First-principles data

Q: What does DFT-r2SCAN give for a freestanding 1.09 nm thick membrane with (110) surface orientation, made of iridium (Ir) in Fm-3m (8 layers of atoms, upper face decorated with ordered hydrogen adatoms (9.5 nm⁻²), J ∥ [001], T = 300 K) (remark: not checked against measurements; for the clean film: a lower magnetic state may have been missed; for the clean film: magnetic here, unlike the bulk, perhaps spuriously; for the clean film: functionals differ widely on its moments)?
A: The fraction of the adsorbate-free film's ballistic conductance along the same lattice direction is 0.847.

Q: What does RPBE on rescaled r2SCAN geometries give for a freestanding 0.62 nm thick membrane with (111) surface orientation, made of nickel disilicide (NiSi2) in Fm-3m (6-atomic-layer slab, both surfaces Si-terminated, unrelaxed spacing of 0.78 Å to the subsurface Ni layer, ordered F adlayer (8 atoms/nm²) on the top surface, T = 300 K, transport along [1-21]) (remark: not checked against measurements; for the clean film: a slightly lower magnetic state may exist)?
A: The fraction of the adsorbate-free film's ballistic conductance along the same lattice direction is 1.00.